First-principles data

r2SCAN run on orthorhombic Ag2ZnScF7 (space group Imm2) finished: density = 4.96 g/cm³, energy above competing phases = 12 meV/atom, cohesive energy = 4.25 eV/atom
r2SCAN run on TcRhAl2 (space group Fm-3m), neutral Al vacancy finished: change of the net moment by a vacancy = 0.00 μB
G0W0 from r2SCAN (with r2SCAN's spin-orbit coupling added) run on orthorhombic ZnSnAsP (space group I2_12_12_1) finished: calculated least direct gap by G0W0 with spin-orbit coupling = 1.15 eV, calculated excess of the least direct gap over the band gap by G0W0 with spin-orbit coupling = 0.00 eV
RPA, on RPBE's structures run on Cu7As (space group P-6m2), (0001) surface, sites: 2 (remark: relaxed again to a volume 9% larger than its try's) finished: adsorption energy of CO in the RPA = -0.55 eV
r2SCAN+rVV10 run on monoclinic Tl2LaAg2Te4 (space group C2/m) finished: net moment = 0.0 μB/atom
PBEsol run on chalcopyrite magnesium germanium diarsenide finished: net moment = 0.0 μB/atom
r2SCAN+rVV10 run on cubic LiRhO2 finished: shear modulus = 54 GPa, Young's modulus = 144 GPa
r2SCAN run on tetragonal Ti2AuAl (space group P4/mmm) finished: density = 8.13 g/cm³, energy above competing phases = -24 meV/atom, cohesive energy = 4.61 eV/atom, states at Fermi level = 0.52 per eV per atom